According to transition-state theory on RPBE with r2SCAN+rVV10's prefactor, a lone Ta adatom on 1.5% biaxially compressed W(110) (remark: not checked against measurements) has a per-path rate constant for hopping in the lowest-barrier direction at 25 °C of 2.2 s⁻¹, a per-path rate constant for hopping in the lowest-barrier direction at 100 °C of 520 s⁻¹, a per-path rate constant for hopping in the lowest-barrier direction at 250 °C of 260000 s⁻¹ and a per-path rate constant for hopping in the lowest-barrier direction at 400 °C of 8.3e+06 s⁻¹.
At the PBEsol on HSE06 geometries level, a substitutional nitrogen impurity at the oxygen site adjacent to a substitutional nitrogen impurity at the oxygen site (NO–NO) in indium gallium zinc oxide (InGaZnO₄) in P2/m (Ga and Zn ordered in rows, charge +2, spin 1, on the O site with 2 Ga and 2 Zn at a mean 1.99 Å and the O site with 3 In and 1 Zn at a mean 2.12 Å, about C1 symmetry, nucleus: Zn with 3 O at 1.96 to 2.00 Å and 1 N at 2.08 Å, 2.83 Å from the atom with the most spin) (remark: the ground state is unsure; the isotropic part lacks core polarization) shows a ⁶⁷Zn isotropic hyperfine interaction A_iso of 36.4 MHz and a ⁶⁷Zn dipolar hyperfine coupling T (A∥ = a_iso + 2T) of 3.02 MHz.
At the DFT-r2SCAN level, a Zn atom (bonded to 4 O; 3.38 Å from the defect) at interstitial H (charge -1; as a hydroxyl; nearest metals Zn at 2.2 Å, Zn at 2.4 Å, Zn at 2.5 Å, Zn at 2.6 Å and Zn at 2.7 Å) in amorphous oxide of Ga and Zn in the atomic ratio 1:2 (remark: such values missed their lab check; a learned potential made the glass; metals trap two of the electrons, and in HSE06 such forms are almost never as stable as charge +1; includes a lasting rearrangement of the glass) shows a nuclear quadrupole coupling constant C_Q of ⁶⁷Zn of 28.3 MHz and an asymmetry ηQ of the quadrupole coupling tensor of 0.58.
At the r2SCAN+rVV10 level, cation-codoped polar orthorhombic Hf₀.₅Zr₀.₅O₂ containing Mg (6.25% of cation sites) and Ta (12.5% of cation sites) (0 GPa, one Hf₁₃Zr₁₃Ta₄Mg₂O₆₄ quasirandom supercell, spatially uniform +P to −P switching, tetragonal pathway) (remark: the tetragonal structure is distorted) shows an average volume per cation in the transition-state structure of 33.36 Å3 and a computed VBM–CBM gap (at the transition state) of 4.07 eV.
According to G0W0@ωB97X-D3(BJ)//ωB97X-D3(BJ), gaseous Se(NHMe)(NEtMe) (name: (ethylmethylamido)(methylamido)selenium) has a binding energy of occupied level 1 counted down from the HOMO, degenerate levels counted once of 8.4 eV, a binding energy of occupied level 2 counted down from the HOMO, degenerate levels counted once of 8.7 eV, a binding energy of occupied level 3 counted down from the HOMO, degenerate levels counted once of 9.8 eV, a binding energy of occupied level 4 counted down from the HOMO, degenerate levels counted once of 11.5 eV, a binding energy of occupied level 5 counted down from the HOMO, degenerate levels counted once of 12.7 eV and a binding energy of occupied level 6 counted down from the HOMO, degenerate levels counted once of 13.1 eV.
According to r2SCAN+rVV10, one NH3 molecule in amorphous Si₅₂N₅₆H₁₆ (a model of Si-rich SiN:H at 13 at.% H concentration) (at the top of the barrier in one periodic cell's bottleneck, closest contact 1.77 Å between N of the gas and Si of the glass, opening centred 1.72 Å from the nearest atom of the undisturbed structure) (remark: the glass is a bond-switching model; bonds of the glass change; for the intact gas, which may also react with the glass; the gas reacts beyond the saddle; a lower path may be missing) has a net Bader charge on the molecule of -0.12 e, a maximum bond length in the molecule of 1.024 angstrom, a largest single-atom displacement of the glass network of 0.40 angstrom and a strain energy stored in the glass of 2.25 eV.
According to harmonic transition-state theory on optB88-vdW//rev-vdW-DF2, the reaction Ru(chd)(CO)3* + O* → Ru(CO)3* + cyclo[CH(O)CH2CH2CHCHCH]* on Ru(10-11) (chd: 1,3-cyclohexadiene) (remark: the same calculation in rev-vdW-DF2 missed its lab check on barriers; a ligand is bound by another atom than usual; only an estimate, as no saddle converged) has a lg(k_rev/s⁻¹) at 300 °C, site-normalised, unit coverages of 0.6.
At the rev-vdW-DF2//r2SCAN+rVV10 level, the etch step F2(g) → 2 F (together on a further Ge), with the surface's Ge-Ge parted (the first reaction of F2 near the Ge-Ge dimer bond of (*Ge)2(*GeH)GeF) on H-terminated Ge(100)-(2×1) (one H per dimer atom) (1.28 nm² surface cell) (remark: not checked against measurements; a state is metallic, and so sensitive to the k-mesh; a state may be no true minimum; a structure isn't fully relaxed) shows an adsorption energy E_ads before reaction (negative = exothermic) of -0.16 eV.
At the DFT-r2SCAN level, a Ga atom (bonded to 4 O; 3.84 Å from the defect) at interstitial H (charge +1; as a hydroxyl; nearest metals Ga at 2.3 Å, Ga at 2.4 Å, In at 2.5 Å, Ga at 3.0 Å and In at 3.0 Å) in amorphous In-Ga oxide (In:Ga = 1:2) (remark: not checked against measurements; a learned potential made the glass; without the cell's charged background, about 0.2 eV higher per unit of positive charge; with the core hole its sign may differ) shows an initial-state Ga 1s core-level binding energy shift relative to the Ga average in the defect-free film of 0.19 eV and a defect-induced initial-state shift in the Ga 1s binding energy of the same atom of 0.02 eV.
At the r2SCAN+rVV10 level, the reaction Si-O + CH3OH → Si-OCH3 + H-O of one molecule with one Si-O bond in amorphous phase of Si₂N₂O (one representative site, d(Si–O) = 1.64 Å, ∠Si–O–Si = 114°, attacked Si bound to 1 O + 3 N, leaving O to 2 Si) (remark: this method missed its lab check on reaction energies; a learned potential made the glass; other bonds change too; the attacked bond doesn't fully break) shows a G(products) − G(reactants) at 25 °C with each gas at 1 bar of 3.27 eV, a G(products) − G(reactants) at 400 °C with each gas at 1 bar of 4.07 eV and a G(products) − G(reactants) at 900 °C with each gas at 1 bar of 5.10 eV.
At the HISS level, V_O–N complex near the a-HfO₂/a-In₂O₃ interface (0.0 Å into the a-HfO₂ from interface 1) (remark: one site in one model; shallow levels aren't counted; the defect moves or rebonds away from this site; includes a wider rearrangement of the stack; a more oxidized form may be more stable; its depth differs with its charge) shows a thermodynamically stable charge state with EF at the valence band maximum of amorphous In₂O₃ of 5 e.
At the DD-RSH-CAM level, vanadium (V, which isn't a vacancy) on Al's site in GaAlSb2 in P-4m2 (an ordered alloy) (remark: this method missed its lab check on levels) shows a photoluminescence linewidth at 300 K for recombination of a conduction-band electron with the defect in charge state 0 of 0.22 eV.
According to r2SCAN+rVV10, the etch step (*O)SiCl3 + HF(g) → *OH + SiCl3F(g) (HF breaking the last Si-O back bond; once the site has reacted with 2 HCl) on (101) surface of α-cristobalite SiO₂ with a single-silanol density of 4.9 nm⁻² (1.63 nm² surface cell) has a Δμ per cell along the outward normal (final minus initial surface, any gaseous product removed) of -0.05 e Å.
At the HISS level, a substitutional vanadium impurity at the gallium site in β-gallium sesquioxide (Ga sublattice position coordinated by 4 O atoms, mean separation 1.84 Å, total spin magnetization 0 μB (charge state +2), 1 μB (charge state +1), metastable state of the +1 defect) (remark: such values missed their lab check) shows a photoluminescence linewidth at 0 K for recombination of a conduction-band electron with the defect in charge state +2 of 0.66 eV.
At the DFT-r2SCAN level, Ge on P's site at the P core of the 30° Shockley partial in BP in F-43m (Burgers vector 1/6⟨112⟩, line along ⟨110⟩, glide plane (111), core structure: glide set, with its core atoms paired along the line, one defect per 12.8 Å of line) shows a distance between Ge and its closest neighboring atom at the core, charge -1 of 1.99 angstrom, a Löwdin Q(Ge), core site, charge state -1 of 0.44 e, a distance of the lowest-energy site from the dislocation core centre, charge state -1 of 0.9 angstrom and a ΔV/V (Voronoi) of its most favorable site in the clean core (q = -1) of 9.4 %.
At the transition-state theory on r2SCAN+rVV10 level, an adsorbed Ir monomer on Al(111) stretched biaxially by 3% (remark: not checked against measurements; the adatom is metastable, as it's lower once it enters or rearranges the surface; it's partly embedded in the top layer; the prefactor is assumed, and may be tenfold off) shows a per-path rate constant for hopping in the lowest-barrier direction at 25 °C of 2500 s⁻¹, a per-path rate constant for hopping in the lowest-barrier direction at 100 °C of 240000 s⁻¹, a per-path rate constant for hopping in the lowest-barrier direction at 250 °C of 4.8e+07 s⁻¹ and a per-path rate constant for hopping in the lowest-barrier direction at 400 °C of 9.6e+08 s⁻¹.
At the PBEsol on HSE06 geometries level, Ir on Al's site in wurtzite AlN in P63mc (charge -1, spin 3/2, about C3v symmetry, nucleus: Al with 4 N at 1.88 to 1.90 Å, 5.3 Å from the atom with the most spin, mean of 6 alike) shows an e²qQ/h of ²⁷Al of 1.79 MHz and an integrated spin magnetization in the atom's Voronoi volume of 0.002 electrons.
According to ωB97M-V//ωB97X-D3(BJ), the gas-phase conversion of Ga(C₂H₅)₃ to Ga(C₂H₅)₂(PH₂) via protonolysis by PH₃ with release of C₂H₆ (remark: this method missed its lab check on activation energies) has an enthalpy of the singlet transition state relative to the separated reactants at 298 K of 102.6 kJ/mol.
According to harmonic transition-state theory on optB88-vdW//rev-vdW-DF2, the reaction Al(CH3)* → Al* + CH3* on Al-terminated Al3Ta(110) precovered with 9.3 C per nm² (1.4 nm² cell) (remark: the same calculation in rev-vdW-DF2 missed its lab check on clean surfaces' barriers; the surface itself rearranges; the layer rearranges into a lower form than its reference; the layer has a lower arrangement that the search missed; counts from the reactant's rearranged layer; the top may be too high, as its layer is in a higher form than the reactant's; the search may have missed a lower arrangement of the layer; may include a further rebuilding of the surface) has a log10(kf/s⁻¹) at 200 °C of 11.3, a log10(kf/s⁻¹) at 300 °C of 11.4 and a log10(kf/s⁻¹) at 400 °C of 11.5.
At the r2SCAN on r2SCAN+rVV10 geometries level, one CH4 molecule in hydrogenated a-Si containing 10 atomic percent hydrogen (represented by H₁₂Si₁₀₈) (at one cell's bottleneck, in a ring of 10 Si atoms, centred 2.05 Å from the nearest atom of the undisturbed glass, closest contact H to Si 1.78 Å) (remark: not checked against measurements; a learned potential made the glass; bonds of the glass change; a lower path may be missing) shows an overall permeation barrier along the optimal minimum-energy path (MEP) through the glass, referenced to the isolated gas species of 5.33 eV and an energy barrier for diffusion along the easiest path through the glass (highest point minus lowest-energy site) of 5.20 eV.
According to harmonic transition-state theory on rev-vdW-DF2, the reaction CCHCHC(O)CCHCHC* → CCHCHCCCHCHC* + O* on Pt(111) (remark: this method missed its lab check on barriers) has a log10(kf/s⁻¹) at 200 °C of -1.5, a log10(kf/s⁻¹) at 300 °C of 1.1, a log10(kf/s⁻¹) at 400 °C of 2.9 and a lg(k_rev/s⁻¹) at 300 °C, site-normalised, unit coverages of 4.1.
According to PBEsol ΔSCF on r2SCAN+rVV10 geometries, an O atom (bonded to S, and to Hf of the surface; one of 2 alike) of intact adsorbed SO2 on hydroxylated (1̄11) surface of monoclinic HfO₂ with 2.3 terminal and 2.3 bridging OH groups per nm² (areal coverage of 0.76 per square nanometer) (remark: its lab check passed, but had no case like this) has a BE(O 1s) relative to E_vac of the surface prior to adsorption (single-line experimental calibration) of 536.81 eV and an O 1s chemical shift referenced to the substrate's own O 1s line of 1.46 eV.
According to B2GP-PLYP-D3(BJ)//ωB97X-D3(BJ), the gas-phase dissociative ionization e⁻ + As(SMe)3 → As(SMe)2⁺ + SMe + 2 e⁻ (remark: not checked against measurements) has a reaction threshold energy from thermochemistry at 0 K of 9.19 eV.
At the DFT-r2SCAN level, an O atom (bonded to 2 In and 2 Zn; 2.86 Å from the defect) at interstitial H (charge +1; as a hydroxyl; nearest metals Zn at 2.3 Å, Zn at 2.4 Å, In at 2.5 Å, In at 2.7 Å and Zn at 2.9 Å) in amorphous oxide of In and Zn in the atomic ratio 1:5 (remark: such values missed their lab check; a learned potential made the glass) shows an oxygen-17 quadrupolar coupling C_Q of 4.50 MHz and an asymmetry ηQ of the quadrupole coupling tensor of 0.14.
At the BEEF-vdW on rev-vdW-DF2 geometries level, an ordered monolayer of the alcohol C10H5F17O (R-OH → RO* + H*, R = 1H,1H,2H,2H-perfluorodecyl, H* on a surface anion) on bare rutile TiO2(110) (remark: not checked against measurements; sensitive to the slab's thickness; a small difference, which magnifies errors) shows an energy change per molecule added on taking the packing density from 2.09 to 2.61 per nm² (negative if energy is released) of -1.4 eV.
At the DFT-r2SCAN level, an O atom (bonded to 2 In and 1 Ga; 3.88 Å from the defect) at interstitial H (charge +1; as a hydroxyl; nearest metals In at 2.5 Å, In at 2.5 Å, In at 2.6 Å, In at 2.9 Å and Ga at 3.0 Å) in amorphous oxide of In and Ga in the atomic ratio 2:1 (remark: such values missed their lab check; a learned potential made the glass) shows an oxygen-17 quadrupolar coupling C_Q of 5.51 MHz and an asymmetry ηQ of the quadrupole coupling tensor of 0.61.
At the PBE0-D3(BJ)/SMD//B3LYP-D4 level, the aqueous cleavage of the Si-O bond of SiF3-OSn(OH)3 (a cluster model of a silicate of Sn) by acid hydrolysis with H3O⁺ (3 further explicit waters, etchant at 1 mol/L, associative path) (remark: this method missed its lab check; includes the metal's uptake of water; the metal may hold too few waters; forms with a further bridge, which can be much lower, were left out) shows a Gibbs free energy of the reactant complex relative to the separated reactants at 25 °C of -22.6 kJ/mol, a Gibbs free energy of the first transition state (Si-O bond formation and H transfer) relative to the separated reactants at 25 °C of 3.0 kJ/mol, a G(first intermediate, adduct) − G(separated reactants) at 25 °C of -7.3 kJ/mol, a Gibbs free energy change from the separated reactants to the second intermediate, an adduct, at 25 °C of -5.7 kJ/mol, a relative Gibbs energy of TS3 (Si-O scission, 25 °C, separated reactants = 0) of 9.3 kJ/mol and a Gibbs energy ΔG of the post-reactive complex relative to the reactants at infinite separation (25 °C) of -4.3 kJ/mol.
At the optB88-vdW//rev-vdW-DF2 level, the reaction SiH4* → SiH3* + H* on Si-terminated MnP-type RhSi(011) (axes b < a < c) precovered with 4.4 CH2CHCH2 per nm² (surface cell area 1.58 nm²) (remark: not checked against measurements) shows a reaction energy for separately adsorbed reactants and products of -0.62 eV.
At the DFT-r2SCAN level, a substitutional cadmium impurity at the gallium site (CdGa) in CuAu-I ordered In₀.₅Ga₀.₅As (In and Ga in alternate (001) planes (the real alloy is mostly random), charge -1, atom: Ga with 4 As at 2.42 to 2.49 Å, 4.2 Å from the defect) shows a ground-state Bader charge of Ga of 0.68 e and a change in Ga Bader charge relative to the perfect crystal of 0.00 e.
At the r2SCAN+rVV10 level, Ti2 cluster on Rh(111) (best structure from the search, no reaction with the substrate) (remark: this method missed its lab check; rests on an intact structure that is metastable against reacting with the surface; the slab's magnetism may be an artefact) shows a binding energy per atom relative to isolated adatoms (positive = bound) of -0.14 eV, a single-atom removal energy, referenced to an isolated adatom on the surface of -0.28 eV, an excess energy per atom relative to the bulk metal of -1.18 eV and an Eb = (E_slab + n E_atom − E_cluster/slab)/n of 6.06 eV.
At the DFT-r2SCAN level, an O atom (bonded to 1 In and 2 Ga; 3.62 Å from the defect) at interstitial H (charge -1; as H on metal; nearest metals In at 1.8 Å, In at 2.0 Å, Ga at 2.8 Å, Ga at 2.8 Å and In at 3.2 Å) in amorphous In-Ga oxide (In:Ga = 1:5) (remark: not checked against measurements; a learned potential made the glass; usually not the lowest form at this charge; includes a lasting rearrangement of the glass; without the cell's charged background, about 0.2 eV higher per unit of positive charge; with the core hole its sign may differ) shows an initial-state O 1s core-level binding energy shift relative to the O average in the defect-free film of 0.32 eV and a defect-induced initial-state shift in the O 1s binding energy of the same atom of 0.03 eV.
According to DFT-PBEsol, Pbca-Hf₀.₅Zr₀.₅O₂ (antipolar orthorhombic polymorph) (on a (011) polar-phase template at -2% epitaxial strain, in its own energetically favored orientation, one Hf₁₆Zr₁₆O₆₄ quasirandom configuration) (remark: not checked against measurements) has a shortest cell edge in the pseudocubic setting of 5.014 angstrom, an intermediate edge length of the pseudocubic cell of 5.050 angstrom and a longest edge of the pseudocubic cell of 5.137 angstrom.